Simulation summary

When LaBO3(011) (Pnma) on a ScAl3N4(010) (Cm) [wurtzite (11-20)] substrate is calculated with r2SCAN+rVV10 with HSE06 band edges, the valence offset (film less substrate) is -1.27 eV and the conduction offset (film less substrate) is 0.43 eV. We ran r2SCAN+rVV10 on the AlGa3N4(010) (Cm) [wurtzite (11-20)]/ZnO(11-20) (P63mc) interface and found that its work of separation is 3.58 J/m², its shortest distance across is 1.83 Å and its interface dipole is 0.13 eV. When the VN(100) (Fm-3m)/Na2Se(111) (Fm-3m) interface is calculated with r2SCAN+rVV10, the shortest distance across is 2.56 Å and the interface dipole is 0.89 eV. We ran r2SCAN+rVV10 on CeO2(110) with an Au(001) overlayer (remark: this method failed a lab check: a work of adhesion's change between two substrates) and found that its work of separation is 0.88 J/m², its work of adhesion (at most twice the metal's surface energy) is 0.88 J/m² and its contact angle is 111 degrees. We ran r2SCAN+rVV10 on the Cu(111) (Fm-3m)/PtCoO2(0001) (R-3m) interface and found that its work of separation is 5.00 J/m², its shortest distance across is 2.40 Å and its contact potential is -0.28 eV. When Re(0001) on MoSi2(001) (molybdenum disilicide structure) is calculated with r2SCAN+rVV10, the work of separation is 4.80 J/m², the work of adhesion (at most twice the metal's surface energy) is 4.80 J/m², the contact angle is 60 degrees and the spacing is 1.93 Å. We ran r2SCAN+rVV10 with HSE06 band edges on ZrO2(110) (Pca21) on an AlSb(110) (F-43m) substrate and found that its valence offset (film less substrate) is -3.95 eV and its conduction offset (film less substrate) is 0.00 eV. We ran r2SCAN on Mg in Au and found that its slope of the stacking-fault energy is -0.669 mJ/m² per at.%, its stacking-fault energy of the pure metal is 32.428 mJ/m² and its volume added per dissolved atom is -0.884 Å³. We ran r2SCAN+rVV10 on the NbAu2(10-10) (P6/mmm)/Cs2ZrCl6(111) (Fm-3m) interface (remark: this method failed a lab check: work of separation) and found that its work of separation is 0.72 J/m². We ran r2SCAN on Al in place of Si at the interface of Er3Si5(11-21) on Si(001) (1.69×10¹⁴ per cm²) (remark: another sort of site lies lower; an idealized interface; this method failed its lab check) and found that its electron barrier is 0.54 eV and its hole barrier is 0.24 eV. When a crystalline Ti3ScC4 gate electrode on HfO2 is calculated with r2SCAN (remark: a learned potential made the glass), the work function of the parted electrode is 4.440 eV and the unrelaxed work of separation is 3.862 J/m². We ran r2SCAN with HSE06's opening on a-SiO2/largely crystalline HfO2 with a layer of (Lu,W)O_x, Lu:W = 75:25 (remark: a learned potential made the glass) and found that its computed slab gap is 4.200 eV. When the Cu2SnS3(010) (Cc)/AlSb(110) (F-43m) interface is calculated with r2SCAN+rVV10, the work of separation is 0.99 J/m², the shortest distance across is 2.24 Å and the interface dipole is 0.74 eV. We ran HSE06 with spin–orbit coupling on GaSb/MgSTe (Te content 75%), pseudomorphic on GaSb(110) and found that its hole barrier from the first layer into the second is 1.595 eV, its computed first layer's gap is 0.593 eV and its computed second layer's gap is 2.782 eV. When a film of PtCoO2(11-20) (R-3m) on ZrSiO4(110) (I41/amd) is calculated with r2SCAN+rVV10 with HSE06 band edges (remark: this method failed a lab check: a barrier's change between two metals on one substrate), the electron barrier is 1.94 eV and the hole barrier is 4.55 eV. When Mo in place of Pt at the interface of PtSi(001) on Si(001) (0.84×10¹⁴ per cm²) is calculated with r2SCAN (remark: an idealized interface; this method failed its lab check), the segregation energy (from the interior of PtSi) is 0.26 eV.